{"formula": "a free-standing (101) film of 6 cation layers cut from polar orthorhombic (Pca21) HfO2", "case": "polar axis c, 1×2 cell, with 1 × (O²⁻ added on the positive face and O²⁻ taken off on the negative face) per 73 Å² cell", "xc": "one-shot HSE06 on r2SCAN+rVV10 orbitals and geometries", "remark": "this method missed its lab check; the k-mesh can miss a band edge", "bulk-referenced IP on the positive side of the polarization [eV]": 7.77, "bulk-referenced ionization potential of the negatively polarized surface [eV]": 7.50}
{"formula": "Ga-Zn-O in the amorphous phase (Ga:Zn at. ratio 5:1)", "case": "O atom (bonded to 3 Ga; 2.45 Å from the defect) at an O vacancy holding two H (charge 0; as two H on metals; the missing O was bonded to 2 Ga and 2 Zn; nearest metals Zn at 1.8 Å, Ga at 2.0 Å, Ga at 2.1 Å, Zn at 2.3 Å and Ga at 3.3 Å)", "xc": "r2SCAN meta-GGA", "remark": "not checked against measurements; a learned potential made the glass; with the core hole its sign may differ", "initial-state ΔBE(O 1s) vs. the O mean in the defect-free film [eV]": 0.23, "defect-induced initial-state shift in the O 1s binding energy of the same atom [eV]": -0.12}
{"formula": "gas-phase dissociative electron attachment e⁻ + ZrF4(NHMe2) → ZrF3(NHMe2)⁻ + F", "xc": "PBE0-D3(BJ)//ωB97X-D3(BJ)", "remark": "not checked against measurements", "thermochemical threshold at 0 K [eV]": 6.34}
{"formula": "isolated system of one neutral helium atom and one neutral silicon atom", "case": "ΔE = E_pair − ΣE_atom, lowest electronic state identified", "xc": "scalar-relativistic r2SCAN", "remark": "not checked against measurements", "interatomic potential at 2 Å [eV]": 0.242, "interatomic potential at 2.2 Å [eV]": 0.127, "interatomic potential at 2.4 Å [eV]": 0.064, "interatomic potential at 2.6 Å [eV]": 0.030}